Calculations on ScCo (Pm-3m) with DFT (r2SCAN) yield an E_form of -0.30 eV atom⁻¹.

Calculations on Sc2GeCl2 (R-3m, no. 166) with r2SCAN+D4 yield an E_form of -1.79 eV atom⁻¹.

With r2SCAN+U, we obtain for Sr4Cu2O7 (C2/m) an E_form of -2.08 eV atom⁻¹.

Calculations on Ce2OsSi3 (Fmmm) with DFT (r2SCAN) yield an E_form of -0.71 eV atom⁻¹.

With r2SCAN+rVV10, we obtain for InNbS2 (P-6m2, no. 187) an E_form of -1.03 eV atom⁻¹.

Calculations on TlPr4Te3 (I4/mmm) with r2SCAN+rVV10 yield an E_form of -1.47 eV atom⁻¹.

With DFT (r2SCAN), we obtain for MgTi4N2 (Cmcm, no. 63) an E_form of -1.02 eV atom⁻¹.

With DFT (r2SCAN), we obtain for Ti4MoSe4 (I4/m, no. 87) an E_form of -1.12 eV atom⁻¹.

With DFT (r2SCAN), we obtain for Mn3Fe2SiC (Cmcm, no. 63) an E_form of -0.15 eV atom⁻¹.

With DFT (r2SCAN), we obtain for MoNi8 (I4/mmm, no. 139) an E_form of 0.00 eV atom⁻¹.

With DFT (r2SCAN), we obtain for ZnO (P63mc, no. 186) an E_form of -1.63 eV atom⁻¹. Experiment gives ZnO (hexagonal, P63mc) a formation enthalpy of -350.5 kJ/mol (298 K).

With r2SCAN+rVV10, we obtain for Hg3HfSe2Cl6 (P21/c, no. 14) an E_form of -1.28 eV atom⁻¹.

With DFT (r2SCAN), we obtain for BaBe2N2 (I4/mcm, no. 140) an E_form of -1.15 eV atom⁻¹.

Calculations on Y2Ir2O7 (Fd-3m, no. 227) with DFT (r2SCAN) yield an E_form of -2.30 eV atom⁻¹.

With r2SCAN+U, we obtain for Li4FeSi2O7 (Cc, no. 9) an E_form of -2.61 eV atom⁻¹.

Calculations on Sc5Sb2 (Cmcm, no. 63) with r2SCAN+rVV10 yield an E_form of -0.76 eV atom⁻¹.

With DFT (r2SCAN), we obtain for Sm6OsO12 (R-3, no. 148) an E_form of -3.23 eV atom⁻¹.

Calculations on Tl2MnSnSe4 (I-42m, no. 121) with r2SCAN+rVV10 yield an E_form of -0.60 eV atom⁻¹.

With r2SCAN+U, we obtain for Ni2Mn3O8 (R-3m, no. 166) an E_form of -1.65 eV atom⁻¹.

Calculations on Ag2SiS3 (P21/c, no. 14) with DFT (PBEsol) yield an E_form of -0.38 eV atom⁻¹.

Calculations on TiIr3Al2 (C2/m, no. 12) with DFT (r2SCAN) yield an E_form of -1.04 eV atom⁻¹.

With DFT (r2SCAN), we obtain for Nb4SiTe4 (Pbam, no. 55) an E_form of -0.73 eV atom⁻¹.

Calculations on Rb2PdF6 (P63mc, no. 186) with r2SCAN+rVV10 yield an E_form of -2.38 eV atom⁻¹.

With r2SCAN+rVV10, we obtain for RbPrTe4 (P4/nbm, no. 125) an E_form of -1.15 eV atom⁻¹.